Compound	Symmetry	Case	Theory	Remark	Result
tetragonal Rb5Ca2As3	I4/mmm	-	PBE	-	energy of formation -0.55 eV per atom
ZnSnN2	Pca21	(100) surface, 8.9 Å film	r2SCAN	-	calculated band gap 0.25 eV
huntite-type YFe3B4O12	R32	cobalt-for-iron substitution, 1 in 6	PBE	not the ground state	net spin moment of the cell 25 μB; largest spin moment on one atom 4.068 μB
tetragonal LiAlO2	P41212	neutral aluminum vacancy defect, 32-atom cell, from the pure elements	r2SCAN	-	defect formation energy 13.51 eV
monoclinic CsK5Cl6	C2/m	tellurium-for-chlorine substitution (next to 6 K), 8.33% Te	HSE06@PBE	-	calculated gap between filled and empty levels 1.264 eV
orthorhombic Sn2Si4C3Ge3	Pmm2	-	LDA	-	density of states within about 0.4 eV of the Fermi level 0.063 states/eV per atom
PtInGa	F-43m	-	PBEsol	-	density of states within about 0.4 eV of the Fermi level 0.454 states/eV per atom
orthorhombic Sc4AlN5(010)	Immm	4.4 Å film	PBEsol	-	ionization potential 3.56 eV